DFT results

crystal  system  method  remark  surface-normal component of the infrared intensity per cell [km/mol]
hydroxylated α-cristobalite SiO2(101) (single silanols, 4.9 OH/nm²)  band of the C-C stretch of CH3 bonded to C (mixed with the symmetric N-C stretch of CH2 bonded to C and N; rock of CH3 bonded to C; the higher in wavenumber of 2 such; 5 modes per cell) at the reacting site after the step O-H* + Hf(NEt2)4 → O-Hf(NEt2)3* + HNEt2, 1.6 nm² surface cell  r²SCAN+rVV10  not checked against measurements; the product may have lower forms  230